PBEsol ΔSCF on r²SCAN+rVV10 geometries gives an Os atom (bonded to 4 O) of gaseous osmium tetroxide (OsO4) (gas phase, single molecule) (remark: its lab check passed, but lacked some of these elements; its calibration, in a metal, may not carry over; functionals disagree widely; less sure for a transition metal in a compound) an E_B(Os 4f7/2) (E_vac = 0, calibrated to one experimental line) of 64.46 eV.